Calculated properties

As1 Hf1 Sb1 Ti1 in P3m1, P3m1 ordering, 38% unlike pairs; r2SCAN+rVV10 (remark: doubtful: it includes the strain energy of another functional's geometry); energy relative to the P63mc order -111.3 meV/atom
MoAsP in P2/c, on the lattice of NbAsP; r2SCAN meta-GGA; density of states within about 0.4 eV of the Fermi level 0.416 states/eV per atom
Au1 Br2 Cs2 I3 in P-1; HSE06 hybrid DFT; calculated band gap 0.6 eV
VW3C2N2 in P3m1; PBEsol+DMFT; largest lasting moment of a d shell in the paramagnet 0.074 μB; largest instantaneous moment of a d shell 1.738 μB; mass enhancement of the quasiparticles 1.055
potassium fluoride (KF5) in I4_1/amd; r2SCAN meta-GGA; lattice constant a 5.576 Å; lattice constant c 11.53 Å; density 2.485 g/cm³; mean distance to the nearest neighbour 1.862 Å
BiSeI in P21/m, +1% biaxial strain in the (100) plane; HSE06+D3(BJ); calculated band gap 1.9 eV [observed: unstrained BiSeI (Pnma): optical gap 1.32 eV (light polarised E perpendicular to c)]
strontium nickel manganese germanide (SrNiMnGe2) in I-4m2; WC; density of states within about 0.2 eV of the Fermi level 0.602 states/eV per atom; spin polarisation near the Fermi level 14.02 %; largest spin moment on one atom 2.845 μB
Pt2 Se5 Te3 V2 in P3m1, AFM stacking of FM (0001) layers; DFT-LDA; net moment 0.0 μB per atom